Simulation summary

Within r2SCAN, an N dangling bond (backed by two Si) with Se in place of the N near the interface of SiO2 on Si3N4 (in the amorphous Si3N4, 4.4 Å away from interface 1) (remark: one site in one model; one charge is only metastable; the glass itself may hold the carrier; the same calculation in HSE06 missed its lab check) is found to have a (+2/+1) charge transition level above the VBM of amorphous Si3N4 of -0.05 eV.